Relaxed structures from a DFT study of Mn on Hf's site in HfSiO4 (I41/amd)

They can include metastable forms and reference structures, such as a clean host or a free molecule. Learned potentials proposed many of the starting structures, and made any amorphous part.

A periodic cell (Hf29MnO120Si30, charge -1, net moment 4 μB), relaxed in HSE06:
180
Lattice="9.8718 3.2906 8.9562 3.2906 -9.8718 -8.9562 -3.2906 9.8718 -8.9562" pbc="T T T"
O 0.001 0.368 -16.605
Si 0 1.645 -15.655
O 1.222 -1.689 -15.233
O 1.209 1.645 -14.55
Hf 3.274 1.64 -14.183
O 3.293 -0.447 -13.76
O 0 3.737 -13.095
Si 3.291 -1.663 -12.685
Hf 0 1.645 -12.69
O 2.084 -5.001 -12.271
O 2.082 1.636 -12.258
O 4.504 1.629 -12.273
O 2.081 -1.672 -11.606
O 4.501 -1.668 -11.605
Si 3.293 -5.044 -11.185
Si 3.298 1.624 -11.189
Hf 0.012 4.943 -11.197
O -0.002 0.429 -10.779
O 6.587 0.431 -10.781
O 6.576 2.849 -10.79
O 0.002 2.861 -10.779
O 3.291 -6.27 -10.097
O 3.291 -3.815 -10.123
O 3.296 0.407 -10.116
O 3.303 2.84 -10.114
Hf 3.287 -1.697 -9.704
Si 0 1.645 -9.71
Si 6.587 1.646 -9.705
Hf 3.324 4.928 -9.703
O 1.203 -1.664 -9.295
O 5.37 -1.657 -9.288
O 1.227 4.942 -9.295
O 5.411 4.935 -9.278
O -1.202 4.954 -9.295
O 5.37 -4.942 -8.623
O 1.214 1.641 -8.635
O 5.374 1.641 -8.63
O 7.793 1.651 -8.623
O -1.208 8.236 -8.62
Hf 3.29 -5.006 -8.192
Si 6.581 -1.645 -8.21
Hf 3.297 1.628 -8.214
Si 0.013 4.947 -8.221
Si 6.663 4.936 -8.233
O 3.287 -2.876 -7.81
O 3.288 -0.454 -7.8
O 3.302 3.721 -7.8
O 3.302 6.145 -7.801
O 3.29 -6.95 -7.649
O 0.006 3.73 -7.154
O 6.588 -2.857 -7.134
O 6.575 -0.434 -7.134
O 6.628 3.729 -7.14
O 6.627 6.144 -7.138
O 0.013 6.152 -7.138
Hf 6.573 -4.943 -6.72
Si 3.289 -1.669 -6.726
Hf 0 1.645 -6.74
Hf 6.589 1.652 -6.72
Si 3.303 4.933 -6.723
Hf -0.007 8.23 -6.718
O 2.069 -4.893 -6.277
O 4.512 -4.895 -6.278
O 2.087 1.641 -6.315
O 4.507 1.643 -6.317
O 8.651 1.604 -6.278
O 2.079 8.227 -6.303
O 4.503 8.226 -6.303
O 2.077 -1.661 -5.646
O 4.501 -1.663 -5.647
O 8.662 -1.628 -5.647
O 2.088 4.938 -5.647
O 4.515 4.941 -5.649
O 8.664 4.936 -5.594
Si 3.291 -4.921 -5.216
Hf 6.581 -1.645 -5.227
Si 3.299 1.644 -5.234
Si 9.872 1.631 -5.216
Hf 0.004 4.926 -5.233
Hf 6.599 4.94 -5.227
Si 3.291 8.226 -5.226
O -0.001 0.436 -4.866
O 0.002 2.854 -4.866
O 6.594 -6.15 -4.809
O 6.601 -3.725 -4.804
O 6.562 0.434 -4.804
O 6.569 2.86 -4.809
O 0.011 6.997 -4.801
O 6.579 7.028 -4.804
O 9.85 -3.719 -4.166
O 3.313 0.428 -4.166
O 3.314 2.863 -4.168
O 3.291 -3.716 -4.13
O 9.872 0.425 -4.13
O 9.872 2.843 -4.139
O 3.292 7.015 -4.148
O 3.29 9.438 -4.148
Si 0 1.645 -3.783
Si 6.599 -4.939 -3.729
Hf 9.875 -1.655 -3.732
Hf 3.288 -1.636 -3.732
Si 6.564 1.648 -3.729
Hf 3.294 4.929 -3.736
Si 6.581 8.244 -3.729
O 5.37 -1.651 -3.319
O 1.207 -1.58 -3.315
O 7.792 -1.64 -3.319
O 1.212 4.873 -3.315
O 7.79 4.945 -3.302
O 5.368 4.952 -3.316
O 1.242 1.646 -2.766
O 5.384 -4.94 -2.655
O 7.779 1.649 -2.655
O 7.805 -4.943 -2.644
O 5.358 1.653 -2.644
O 5.371 8.249 -2.649
O 7.792 8.253 -2.65
Hf 9.911 -4.938 -2.237
Si 6.581 -1.645 -2.241
Hf 3.251 1.647 -2.237
Hf 9.861 1.638 -2.241
Si 6.574 4.957 -2.233
Hf 3.291 8.226 -2.238
O 3.289 -2.851 -1.82
O 9.864 -2.856 -1.831
O 3.298 -0.435 -1.831
O 9.874 -0.44 -1.82
O 3.297 3.731 -1.834
O 3.285 6.15 -1.824
O 6.588 -2.858 -1.164
O 6.575 -0.433 -1.164
O 6.569 3.741 -1.158
O 6.576 6.174 -1.16
O 6.581 10.396 -1.167
Mn 0 1.645 -0.938
Si 9.873 -1.653 -0.745
Si 3.29 -1.638 -0.745
Hf 6.548 1.653 -0.747
Si 3.285 4.935 -0.749
Hf 6.586 8.278 -0.748
O 11.137 -4.936 -0.386
O 2.026 1.645 -0.386
O 4.462 1.646 -0.322
O 8.645 1.639 -0.339
O 4.502 8.238 -0.332
O 11.08 -1.655 0.336
O 4.504 -1.641 0.33
O 8.659 -1.65 0.33
O 4.498 4.94 0.326
O 8.658 4.94 0.321
Hf 6.581 -1.645 0.743
Si 3.209 1.645 0.723
Si 9.859 1.634 0.735
Hf 6.575 4.953 0.743
Hf 6.582 11.587 0.764
O 6.585 9.456 1.146
O 6.571 0.436 1.155
O 6.571 2.86 1.156
O 6.585 7.035 1.156
O 3.246 0.436 1.818
O 9.859 0.429 1.819
O 3.245 2.852 1.816
O 9.867 2.851 1.802
Hf 9.879 -1.649 2.239
Si 6.569 1.648 2.233
Si 6.584 8.25 2.23
O 5.365 4.938 2.639
O 7.785 4.94 2.641
O 5.358 1.64 3.307
O 7.784 1.643 3.309
O 7.796 8.242 3.31
Hf 9.868 1.655 3.723
Si 6.573 4.937 3.722
O 9.861 -0.416 4.155
O 6.558 3.718 4.788
Hf 6.579 1.652 5.22
O 8.66 1.708 5.641
O 8.629 4.935 6.19
Si 9.87 1.753 6.728
O 9.871 2.979 7.815

A periodic cell (Hf29MnO120Si30, charge -2, net moment 5 μB), relaxed in HSE06:
180
Lattice="9.8718 3.2906 8.9562 3.2906 -9.8718 -8.9562 -3.2906 9.8718 -8.9562" pbc="T T T"
O -0.001 0.364 -16.61
Si 0 1.645 -15.661
O 1.224 -1.681 -15.237
O 1.212 1.645 -14.558
Hf 3.282 1.645 -14.185
O 3.291 -0.433 -13.766
O 0.004 3.732 -13.103
Si 3.292 -1.644 -12.688
Hf 0 1.645 -12.695
O 2.082 -4.937 -12.283
O 2.08 1.643 -12.261
O 4.502 1.635 -12.274
O 2.076 -1.631 -11.617
O 4.506 -1.629 -11.616
Si 3.291 -4.937 -11.188
Si 3.295 1.641 -11.193
Hf 0.004 4.937 -11.202
O -0.003 0.432 -10.779
O 6.587 0.427 -10.779
O 6.567 2.843 -10.793
O 0.003 2.858 -10.779
O 3.292 -3.681 -10.158
O 3.29 -6.093 -10.085
O 3.294 0.432 -10.114
O 3.291 2.854 -10.118
Mn 3.291 -8.227 -9.704
Hf 3.289 -1.656 -9.699
Si 0 1.645 -9.704
Si 6.581 1.643 -9.706
Hf 3.301 4.934 -9.709
O 1.209 -1.645 -9.291
O 5.372 -1.643 -9.288
O -1.208 4.936 -9.291
O 1.213 4.939 -9.295
O 5.326 4.936 -9.25
O 5.383 -4.921 -8.617
O 1.213 1.642 -8.63
O 5.365 1.647 -8.633
O 7.78 1.63 -8.617
O -1.198 8.212 -8.616
Hf 3.291 -4.995 -8.233
Si 6.581 -1.645 -8.21
Hf 3.292 1.641 -8.207
Si 0.004 4.94 -8.216
Si 6.582 4.936 -8.221
O 3.29 -2.866 -7.81
O 3.292 -0.44 -7.79
O 3.277 3.721 -7.792
O 3.274 6.151 -7.793
O 3.292 -6.945 -7.654
O 6.592 -2.856 -7.133
O 6.571 -0.435 -7.133
O 0.002 3.724 -7.148
O 6.582 3.727 -7.125
O 0.011 6.147 -7.135
O 6.584 6.145 -7.126
Hf 6.575 -4.941 -6.718
Si 3.292 -1.665 -6.725
Hf 0 1.645 -6.714
Hf 6.588 1.65 -6.718
Si 3.289 4.937 -6.72
Hf -0.01 8.23 -6.717
O 2.067 -4.9 -6.281
O 4.519 -4.899 -6.28
O 2.087 1.641 -6.306
O 4.505 1.645 -6.316
O 8.644 1.608 -6.28
O 2.079 8.231 -6.302
O 4.503 8.221 -6.302
O 2.08 -1.657 -5.648
O 4.505 -1.667 -5.647
O 8.658 -1.624 -5.647
O 2.079 4.936 -5.643
O 4.503 4.946 -5.647
O 8.66 4.936 -5.602
Si 3.293 -4.926 -5.227
Hf 6.581 -1.645 -5.226
Si 3.301 1.643 -5.226
Si 9.87 1.635 -5.227
Hf 0 4.927 -5.224
Hf 6.59 4.936 -5.229
Si 3.291 8.226 -5.226
O 0 0.433 -4.85
O 0 2.857 -4.85
O 6.593 -6.147 -4.805
O 6.603 -3.722 -4.805
O 6.56 0.431 -4.805
O 6.57 2.856 -4.805
O 0.011 7.015 -4.805
O 6.581 7.014 -4.81
O 9.835 -3.708 -4.173
O 3.328 0.417 -4.173
O 3.327 2.869 -4.172
O 3.286 7.014 -4.15
O 3.296 9.438 -4.15
O 3.291 -3.722 -4.136
O 9.872 0.431 -4.136
O 9.868 2.849 -4.147
Si 6.601 -4.935 -3.727
Hf 9.877 -1.652 -3.734
Hf 3.286 -1.639 -3.734
Si 0 1.645 -3.747
Si 6.561 1.644 -3.727
Hf 3.288 4.926 -3.736
Si 6.58 8.224 -3.732
O 5.371 -1.656 -3.32
O 1.209 -1.645 -3.327
O 7.792 -1.635 -3.32
O 1.21 4.933 -3.326
O 5.37 4.946 -3.318
O 7.793 4.938 -3.305
O 1.282 1.644 -2.799
O 5.376 -4.935 -2.663
O 7.787 1.644 -2.663
O 5.366 8.21 -2.66
O 7.796 8.212 -2.661
O 7.802 -4.937 -2.643
O 5.361 1.646 -2.643
Hf 9.931 -4.936 -2.219
Si 6.581 -1.645 -2.243
Hf 3.232 1.645 -2.219
Hf 9.868 1.643 -2.246
Si 6.577 4.94 -2.237
Hf 3.291 8.226 -2.242
O 3.289 -2.862 -1.819
O 9.857 -2.844 -1.835
O 3.306 -0.447 -1.835
O 9.873 -0.429 -1.819
O 3.305 3.738 -1.836
O 3.286 6.154 -1.823
O 6.579 -2.855 -1.165
O 6.584 -0.436 -1.165
O 6.582 3.727 -1.162
O 6.578 6.149 -1.158
O 6.581 10.262 -1.202
Hf 6.571 1.647 -0.753
Si 3.293 -1.646 -0.747
Si 9.87 -1.645 -0.747
Si 3.291 4.938 -0.75
Hf 6.583 8.236 -0.743
O 11.029 -4.937 -0.367
O 2.133 1.646 -0.367
O 4.546 1.644 -0.294
O 8.659 1.642 -0.339
O 4.501 8.224 -0.332
O 8.654 -1.65 0.327
O 4.509 -1.64 0.327
O 11.07 -1.631 0.34
O 4.507 4.934 0.323
O 8.659 4.939 0.326
Hf 6.581 -1.645 0.746
Si 3.29 1.645 0.735
Si 9.868 1.641 0.74
Hf 6.58 4.94 0.749
Hf 6.581 11.576 0.723
O 6.582 9.447 1.146
O 6.598 0.429 1.164
O 6.595 2.86 1.165
O 6.58 7.021 1.166
O 3.288 0.436 1.83
O 9.862 0.434 1.821
O 3.29 2.854 1.831
O 9.87 2.856 1.808
Hf 9.882 -1.649 2.24
Si 6.583 1.644 2.236
Si 6.58 8.246 2.231
O 5.367 4.936 2.64
O 7.785 4.939 2.65
O 5.37 1.635 3.309
O 7.793 1.645 3.314
O 7.792 8.238 3.308
Hf 9.872 1.654 3.732
Si 6.572 4.938 3.73
O 9.861 -0.434 4.151
O 6.545 3.712 4.784
Hf 6.585 1.655 5.22
O 8.663 1.648 5.63
O 8.59 4.937 6.157
Si 9.872 1.646 6.724
O 9.873 2.802 7.827
